Sc$_7$HfZr$_4$ (space group No. 10) was studied in DFT (r2SCAN), where its states at the Fermi level per eV per atom of its element (Sc 3d) equals 1.07, its states at the Fermi level per eV per atom of its element (Hf 5d) equals 0.88 and its states at the Fermi level per eV per atom of its element (Zr 4d) equals 0.77.
BaAgSeF (space group No. 129) was studied in DFT (r2SCAN), where its hole mass (in the ab plane) equals 0.64 m_e.
Within DFT (r2SCAN), Sr$_5$CaMg (space group No. 123) is found to have a nearest neighbours (Sr–Mg) of 3.60 Å and a nearest neighbours (Sr–Ca) of 4.13 Å.
aluminum sulfide (space group No. 9) was studied in DFT (r2SCAN), where its volume equals 21.8 Å³ per atom.
Rb5I4Cl (space group Immm) was studied in r2SCAN+rVV10, where its mean Bader charge (Rb) equals 0.83 e, its mean Bader charge (I) equals -0.82 e and its mean Bader charge (Cl) equals -0.87 e.
Sr$_3$Pd$_2$Zn$_2$P$_4$ (space group No. 164) was studied in DFT (r2SCAN), where its shear modulus equals 40.7 GPa, its Young's modulus equals 104 GPa, its Poisson ratio equals 0.27, its density equals 5.16 g/cm³, its hydrostatic bulk modulus equals 75.4 GPa and its universal anisotropy index equals 0.19.
LaTiPt$_2$Zn (space group No. 119) was studied in DFT (r2SCAN), where its elastic constant (C11) equals 143 GPa, its elastic constant (C12) equals 112 GPa, its elastic constant (C13) equals 108 GPa, its elastic constant (C33) equals 176 GPa, its elastic constant (C44) equals 17.7 GPa and its elastic constant (C66) equals 35.1 GPa.
LaYSi (space group No. 129) was studied in DFT (r2SCAN), where its energy of formation equals -0.61 eV per atom.
DyV6Sn6 (space group P6/mmm) was studied in DFT (r2SCAN), where its energy of formation equals -0.26 eV per atom.
Ag$_2$Mg$_3$F$_8$ (space group No. 12) was studied in r2SCAN+SOC, where its valence spin splitting equals 0.00 meV, its valence spin splitting coefficient α equals 0.00 eV Å, its conduction spin splitting equals 0.00 meV and its conduction spin splitting coefficient α equals 0.00 eV Å.
YScCu (space group No. 62) was studied in DFT (r2SCAN), where its volume equals 22.3 Å³ per atom.
Within DFT (r2SCAN), LiSc$_3$Pu$_3$S$_8$ (space group No. 166) is found to have an electron density of states mass of 4.7 m_e, an effective density of conduction states at 300 K of 2.5e+20 per cm³, a distance to the next conduction band of its spin of 0.00 eV, a hole mass of 18 m_e, a hole density of states mass of 21 m_e and an effective density of valence states at 300 K of 2.5e+21 per cm³.